Calculations on chlorine substituting for oxygen in amorphous InGaZnO4 (charge +1, as a chloride ion, with Cl bonded to Ga at 2.35 Å, Zn at 2.47 Å, In at 2.63 Å) with r2SCAN meta-GGA (remark: a learned potential made the glass) yield a highest harmonic wavenumber of the defect's atoms, with the host held of 272 cm-1 and a Bader charge of that Cl of -0.67 e.